First-principles data

monoclinic Fe2Ir (100) surface [C2/m], 16.7 Å film by HSE06 => total magnetic moment per atom 2.44 μB per atom
FePd2Cu, (100) film, about 8 Å thick ({110} on the underlying tetragonal axes), with Ni for the outermost Cu by HISS (remark: doubtful: the cells may be in different spin or electronic states, so their differences needn't come from the stated change) => total magnetic moment per atom 1.11 μB per atom
monoclinic Na2US3 (010) surface [C2/m], 17.8 Å film by r²SCAN => total magnetic moment per atom 0.33 μB per atom
orthorhombic Ca2CoCuO4 [Cmmm] by HSE06 (remark: doubtful) => total magnetic moment per atom 0.25 μB per atom
monoclinic V2FeS4 [C2/m] by LDA (VWN) => total magnetic moment per atom 0.35 μB per atom
CoIn2 [I4/mcm], (101) surface, 6.3 Å film by HSE06 (remark: doubtful: the cells may differ in a second way, such as a distortion that only some of them made, so their differences needn't come from the stated change) => total magnetic moment per atom 0.55 μB per atom
tetragonal Ti5MnRh4 (110) surface [P4/mmm], 6.3 Å film by r²SCAN (remark: doubtful) => total magnetic moment per atom 0.22 μB per atom
tetragonal YbFe2Ge2 (100) surface [I4/mmm], 3.9 Å film by HSE06 (remark: doubtful: the result may owe much to the strain of another method's geometry) => total magnetic moment per atom 0.81 μB per atom
orthorhombic NaCoF3 [Cmcm] by HSE06 => total magnetic moment per atom 0.60 μB per atom
orthorhombic FePd3Cu (100) surface [Cmcm], 5.8 Å film by r²SCAN => total magnetic moment per atom 0.88 μB per atom
CrAlSe3 [P21/m], sheet, 2 layers by rVV10 => total magnetic moment per atom 0.60 μB per atom
tetragonal LaCoSb2 (100) surface [P4/nmm], 4.3 Å film by WC => total magnetic moment per atom 0.00 μB per atom
trigonal TlCoBiCl6 (11-20) surface [P312], 10.0 Å film by r²SCAN (remark: doubtful: the cell isn't fully relaxed) => total magnetic moment per atom 0.33 μB per atom
tetragonal Ni4Zn (101) surface [I4/m], 8.9 Å film by PBEsol => total magnetic moment per atom 0.34 μB per atom
tetragonal TaCo2Al5 (100) surface [I4/mmm], 3.9 Å film by HSE06 => total magnetic moment per atom 0.39 μB per atom
orthorhombic Fe2CoSn3 [Cmmm] by BLYP => total magnetic moment per atom 0.40 μB per atom
trigonal uranium sesquinitride (U2N3) [P-3m1], (0001) facet, 11.3 Å film by rVV10 => total magnetic moment per atom 0.60 μB per atom
monoclinic TiRh2Co [C2/m] by GAM => total magnetic moment per atom 0.58 μB per atom
trigonal CoPt2Ni3 (11-20) surface [P3m1], 7.9 Å film by PBEsol => total magnetic moment per atom 0.79 μB per atom
MnFe3PtPd, (110) film, about 8 Å thick (on the ordered crystal's own axes) by vdW-DF2 (remark: doubtful) => total magnetic moment per atom 1.36 μB per atom
cubic Co2GaGe [Fm-3m] by r²SCAN => total magnetic moment per atom 0.35 μB per atom
tetragonal CaCo4As2 [P42/mnm] by r²SCAN => total magnetic moment per atom 0.94 μB per atom
monoclinic PbMn2Br6 [C2/m], sheet, 2 layers by HISS => total magnetic moment per atom 1.11 μB per atom
TaFe4Cd [F-43m] by r²SCAN => total magnetic moment per atom 1.21 μB per atom